First-principles data

crystal	space group	case	theory	result
alpha-Al2O3	R-3c	C on O's site next to Si on Al's site, charge +1, C1 symmetry	RPBE at r2SCAN's lattice	average distance between the defect Si atom and 3 neighboring O atoms 1.794 angstrom; length of the defect's C-Si bond 1.823 angstrom
HfO2	No. 29	Sc–Si defect pair (Sc_Hf–Si_Hf), charge -2, C1 symmetry	r2SCAN	average distance between the defect Si atom and 3 neighboring O atoms 1.686 angstrom; net spin magnetic moment 1 μ_B